Calculated properties

Formula & Case & Theory & Remark & Closest approach of the molecule's O to any inhibitor H atom [Å] & Height of the precursor Mo atom above the topmost heavy atom of the undisturbed layer [Å] & q$_{Bader}$ of the adsorbed molecule [e] \\
\hline
clean (100)-oriented TiN surface & Mo(CO)6 adsorbed on a full inhibitor layer of pyridine (bound by pyridine → C5H4N* + ½ H2; 4.5 per nm²), less one molecule per cell,, in-plane cell area 1.78 nm² & r²SCAN+rVV10 & its electronic state is in doubt & 2.34 & 2.8 & -0.12 \\